| formula | symmetry | case | theory | remark | result |
|---|---|---|---|---|---|
| reaction NO* → N* + O* on Mo/Si-terminated tetragonal MoSi2(110) | - | - | r²SCAN+rVV10//rev-vdW-DF2 | the same calculation in rev-vdW-DF2 missed its lab check | activation barrier from the adsorbed reactant 0.04 eV |
| CH2OH* on Ru(10-11) | - | - | rev-vdW-DF2 | - | shortest bond from adsorbate C to surface Ru 2.15 Å; shortest bond from adsorbate H to surface Ru 2.00 Å; shortest bond from adsorbate O to surface Ru 2.21 Å; longest C-H bond length within the adsorbate 1.15 Å; C-O bond length within the adsorbate 1.48 Å; O-H bond length within the adsorbate 0.98 Å |
| GaInO4Zn | P2/m, no. 10 | In vacancy defect next to a H interstitial, Ga and Zn ordered in rows, charge -1, spin 1/2, on the In site with 6 O at a mean 2.19 Å, about Cs symmetry, nucleus: In with 6 O at 2.12 to 2.27 Å, 3.99 Å from the atom with the most spin, mean of 2 alike | DD-PBE0 on HSE06 geometries | the isotropic part lacks core polarization | isotropic ¹¹⁵In hyperfine coupling a -3.22 MHz; axial ¹¹⁵In hyperfine coupling b (A∥ = a + 2b) 0.25 MHz |
| the gas-phase reaction TaEt5 + H2S → TaEt4(SH) + C2H6 | - | - | transition-state theory on ωB97M-V//PBE0-D3(BJ) | not checked against measurements; the barrier from the reactants' complex may be much higher | log10 of the rate per molecule in s⁻¹ under 100 Pa of the co-reactant (200 °C) -1.9; log10 of the rate per molecule in s⁻¹ under 100 Pa of the co-reactant (300 °C) -1.3; log10 of the rate per molecule in s⁻¹ under 100 Pa of the co-reactant (400 °C) -0.9 |
| W(100) without adsorbates | - | one impact of a neutral 15 eV He atom, incident along the normal, on a line that passes 1.65 Å from W at the top and 1.80 Å from W at the top, slab at 0 K | r²SCAN molecular dynamics | one trajectory, not a mean | kinetic energy of the atoms that stay (at the run's end, after 101 fs) 0.83 eV; gain in potential energy (at the run's end, after 101 fs) 0.77 eV; energy carried off by the damping that stands for the surrounding solid (at the run's end, after 101 fs) 0.05 eV |
| α-Al2O3 | R-3c, no. 167 | Ge substitutional on Al next to an Al vacancy defect, charge 0, spin 1, about C1 symmetry, nucleus: O with 3 Al at 1.77 to 1.85 Å, 3.11 Å from the atom with the most spin | r²SCAN on HSE06 geometries | the ground state is unsure | quadrupole coupling eQVzz/h of ¹⁷O -0.97 MHz; net spin on the atom (in its Voronoi cell) 0.127 electrons |
| interstitial chlorine in amorphous indium gallium zinc oxide (In:Ga:Zn = 3:1:1) | - | Fermi level at the conduction band edge, relative to ½Cl2 | HISS | a learned potential made the glass; not checked against measurements | standard deviation over sites of the formation energy (charge -1) 0.44 eV |
| gas-phase reaction N2H4 → NH2NH + H | - | - | RPBE//PBE0-D3(BJ) | not checked against measurements | reaction enthalpy at 298 K 308.7 kJ/mol |
| N6Nb5 | P63/mcm, no. 193 | - | r²SCAN+rVV10//rev-vdW-DF2 | not checked against measurements | harmonic free energy of formation at 200 °C (from solid Nb and N2 gas at 1 bar) -1.096 eV/atom; harmonic free energy of formation at 300 °C (from solid Nb and N2 gas at 1 bar) -1.042 eV/atom; harmonic free energy of formation at 400 °C (from solid Nb and N2 gas at 1 bar) -0.989 eV/atom |
| a-HfO2 with a surface OH coverage of 6.7 per nm² | - | reaction O-[C4H12NSi]* + Hf(NMe2)4 → O-Hf(NMe2)3* + [C4H12NSi]NMe2 (Hf(NMe2)4 = tetrakis(dimethylamido)hafnium) at a full inhibitor layer of bis(dimethylamino)dimethylsilane (bound by SiMe2(NMe2)2 + H* → SiC4H12N* + C2H7N; 1.7 per nm²), 1.19 nm² supercell | HSE06-D3(BJ)//r²SCAN+rVV10 | not checked against measurements; a higher saddle may lie on the way; an unconfirmed saddle; one patch of a glass that a learned potential made; other bonds change too | transition-state energy (relative to the separated reactants) 0.94 eV; activation barrier (from the adsorbed state) 1.97 eV |
| uncovered (111) face of copper | - | C atom (bonded to 2 H, C and I) of intact adsorbed EtI, adsorption density 1.14 nm⁻² | RPBE ΔSCF on r²SCAN+rVV10 geometries | its lab check passed, but had no case like this | core-level C 1s binding energy (from the Fermi level, calibrated to one measured line) 284.31 eV |
| model SiOCH: methylated a-SiO2, 2.8 Si-CH3 nm⁻², 1.4 OH nm⁻² | - | SiCl4 adsorbed, 1.45 nm² supercell | transition-state theory on rev-vdW-DF2//r²SCAN+rVV10 | not checked against measurements; one patch of a glass that a learned potential made; the slab may have a lower form | Arrhenius activation energy of molecular desorption (250 °C) 0.32 eV; log10 of the rate constant of molecular desorption in s⁻¹ (150 °C) 11.9; log10 of the rate constant of molecular desorption in s⁻¹ (250 °C) 12.7 |
| h-BN-like AlN with 18.8% Si and 6.25% compensating vacancies on the cation sublattice, constrained to be planar | - | cell and ions relaxed to zero stress, single Al36Si9N48 SQS cell | DFT (r2SCAN) | not checked against measurements | lattice constant a 3.239 Å; lattice constant c 4.168 Å |
| regular Al-Sn bond near the interface of amorphous Al2O3 on SnO(001) | - | 0.7 Å into the SnO from interface 1, total charge 0, reaction: Al-Sn + H2O → Al-OH + H-Sn | r²SCAN+rVV10 + transition-state theory with a kT/h prefactor | one path at one site in one model; an end point may not be fully relaxed; not checked against measurements | log10 of the zero-point-corrected reverse rate per second (at 125 °C) -5.3; log10 of the zero-point-corrected reverse rate per second (at 400 °C) 2.3 |
| the gas-phase reaction GaMe2(vinyl) → GaHMe2 + C2H2 | - | - | PBE0-D3(BJ) | - | magnitude of the transition state's imaginary frequency 737 cm-1; C-H distance in the transition state (breaking bond) 1.810 Å; Ga-C distance in the transition state (breaking bond) 2.179 Å; Ga-H distance in the transition state (forming bond) 1.649 Å |
| aqueous conversion of [Bi(NH3)5(H2O)2]³⁺ (distorted pentagonal bipyramidal, singlet) to [Bi(NH3)5(H2O)]³⁺ (octahedral, singlet) | - | H₂O(l) used to balance the equation | ωB97M-V/SMD//B3LYP-D4 with no outer waters | not checked against measurements | standard Gibbs energy change at 25 °C -5.7 kJ/mol |